compound, symmetry, case, method, remark, result
a-In–Ga–Zn–O with cation ratio In:Ga:Zn = 5:1:3, -, "Zn atom (bonded to 3 O; 2.64 Å from the defect) at interstitial H (charge -1; as a hydroxyl; nearest metals Zn at 2.3 Å, Zn at 2.6 Å, Zn at 2.6 Å, In at 2.7 Å and Ga at 3.0 Å)", r2SCAN, "such values missed their lab check; a learned potential made the glass; it may ionize in a larger cell; metals trap two of the electrons, and in HSE06 such forms are almost never as stable as charge +1", ⁶⁷Zn quadrupole coupling constant (C_Q) -13.0 MHz; η_Q 0.85
the reaction CH3C(O)O* + O* → CH2C(O)O* + OH* on Rh(211), -, -, harmonic transition-state theory on optB88-vdW//rev-vdW-DF2, the same calculation in rev-vdW-DF2 missed its lab check on barriers, "log10 of the forward rate constant in site⁻¹ s⁻¹ at 200 °C and unit coverages -3.7; log10 of the forward rate constant in site⁻¹ s⁻¹ at 300 °C and unit coverages -1.0; log10 of the forward rate constant in site⁻¹ s⁻¹ at 400 °C and unit coverages 0.9; lg(k_rev/s⁻¹) at 300 °C, site-normalised, unit coverages 1.9"
a single Co adatom on Cu(100) with a quarter monolayer of I, -, -, RPBE, the same calculation in r2SCAN+rVV10 missed its lab check on metal adatoms; the added element's arrangement is assumed, adsorption energy relative to the free atom (negative = bound) -2.862 eV
amorphous Al2O3 with 7.2 OH per nm², -, "reaction O-H* + HfCp2Me2 → O-Hf(C5H5)Me2* + CpH (HfCp2Me2 = bis(cyclopentadienyl)dimethylhafnium), 1.11 nm² cell", r²SCAN+rVV10, not checked against measurements; one patch of a glass that a learned potential made; the slab has a lower form, "reaction energy before product desorption, relative to the separated reactants -1.19 eV; ΔE_rxn (separated reactants → separated products) -0.46 eV; reaction energy between isolated reactants and isolated products, surface annealed -0.63 eV; energy required to desorb the gaseous product 0.73 eV"
Al3Sc, Pm-3m, "randomly placed Sc vacancies, 2.9 per 100 lattice sites, or 12% of the Sc sites, atoms at rest, averaged over directions", LDA + Kubo-Greenwood on PBEsol geometries, not checked against measurements, residual resistivity ρ_0 34.6 micro-ohm cm; residual resistivity per unit defect concentration 12 μΩ cm per % of sites
Hf(NMe2)4 adsorbed on bare Ru(0001), -, "coverage 0.99 per nm², intact", r²SCAN+rVV10, -, "E_def(surface) 0.52 eV; adsorbate contribution to the deformation energy 1.30 eV; adsorbate-surface interaction energy relative to the deformed fragments -5.76 eV; ΔE_c,nl on adsorption (nonlocal dispersion term) -1.54 eV"
the gas-phase dissociation SnHBr2 → SnHBr + Br, -, -, r²SCAN-D4//ωB97X-D3(BJ), not checked against measurements, 0 K bond dissociation energy 2.16 eV
MoSi2, I4/mmm, interstitial S, r2SCAN, a host atom left its site as it relaxed, relaxation volume in a 225-site supercell 20.0 Å3; distance from the point-defect atom to the closest silicon atom 2.06 Å
"2×1-reconstructed silicon (100) surface with each dimer capped by one NH2 and one H, every NH2 at the same end along the row", -, "reaction N-H* + ZrCl4 → N-ZrCl3* + HCl (first ligand exchange), simulation box cross-sectional area: 1.18 nm2", rev-vdW-DF2//r²SCAN+rVV10, r2SCAN+rVV10 missed its lab check on barriers; a higher saddle may lie on the way, activation energy from the adsorbed state 0.98 eV; transition-state energy relative to the separated reactants -0.68 eV; reverse barrier (from an intermediate) 0.45 eV; effective barrier with desorption included (largest climb from any state to a later one along the reaction path) 1.69 eV
the first intermediate in the aqueous cleavage of the Si-Si bond of SiH3-SiH3 (a cluster model of silicon) by HF2⁻, -, "3 further explicit waters, etchant at 1 mol/L, associative path; at this point: adduct", ωB97M-V/SMD//B3LYP-D4, -, bond order (Wiberg) of the Si–Si linkage to the departing fragment 0.86; IAO net charge q(Si) of the central atom 0.63 e; intrinsic atomic orbital (IAO) charge of the departing silicon 0.21 e; WBI of the newly formed Si–F bond 0.27
SrCu2Si2, I4/mmm, r2SCAN structure, HSE06, -, average Fermi velocity 9.87 ×10⁵ m/s
wurtzite AlN with Sr on 4.17% of the cation sites and Sn on 4.17% of the cation sites, -, "stress-free, one quasi-random Al44Sr2Sn2N48 cell", r²SCAN+rVV10, not checked against measurements, a-axis length 3.154 Å; c-axis length 5.046 Å
cubic BAs, F-43m, "Na interstitial, charge state +1, free-carrier scattering neglected, defect concentration 1 × 10²⁰ cm⁻³, T = 300 K, RTA", r²SCAN + T-matrix and Boltzmann transport, this method missed its lab check on dopants that give free carriers, frequency at which the cumulative κ_L reaches 50% of its total 3.1 THz; phonon mean free path at 50% cumulative thermal conductivity 500 nm
amorphous Si3N4 with surface densities of 4.3 NH2 and 4.3 NH per nm², -, "reaction NH2* + Si(OH)(OtBu)3 → C12H27O4Si* + NH3 (Si(OH)(OtBu)3 = tris(tert-butoxy)(hydroxy)silane), at a gas pressure of 10 Pa, in a 1.16 nm² simulation cell", transition-state theory on r²SCAN+rVV10, this method missed its lab check on sticking probabilities; a lower path may exist; crowded by its periodic images; its edge-sharing tetrahedra may be unusually reactive; one patch of a glass that a learned potential made; the slab has a lower form; with estimated vibrations, "log10(r_net / s⁻¹) per site at 150 °C, competing reactions neglected -3.3; log10(r_net / s⁻¹) per site at 250 °C, competing reactions neglected -2.9; log10(r_net / s⁻¹) per site at 350 °C, competing reactions neglected -3.2; log10(r_net / s⁻¹) per site at 450 °C, competing reactions neglected -3.3"
a-In–Ga–Zn–O with cation ratio In:Ga:Zn = 3:1:2, -, "O atom (neighbours Zn at 1.93 Å (which has 5 O), Zn at 1.97 Å (4 O), In at 2.13 Å (5 O), In at 2.17 Å (6 O); 2.39 Å from the defect) at interstitial H (charge 0; as H on metal; nearest metals Zn at 1.7 Å, In at 1.9 Å, In at 2.8 Å, Zn at 2.9 Å and Zn at 3.0 Å)", LAK on r²SCAN geometries, a learned potential made the glass; the structure isn't a minimum in HSE06; this form is never the stable one in HSE06, ¹⁷O isotropic hfcc -30.6 MHz; smallest-magnitude principal value of the ¹⁷O hyperfine tensor -9.9 MHz; intermediate-magnitude principal value of the ¹⁷O hyperfine tensor -10.1 MHz; principal ¹⁷O hyperfine coupling constant of largest magnitude -71.8 MHz
V_O–S complex near the a-HfO2/a-In2O3 interface, -, "2.0 Å deep in a-HfO2, measured from interface 1", HSE06, one site in one model, "total spin magnetic moment (q = +2) 0.00 μB; shortest bond length of the S atom, to O, charge state +2 1.637 Å; IAO-based partial atomic charge on S at total charge +2 0.18 e"